DFT results

[MACE-MPA-0 (machine-learned potential)] O6 Ru1 Sr2 Zn1 (space group C2/m, monoclinic): bulk modulus K = 125 GPa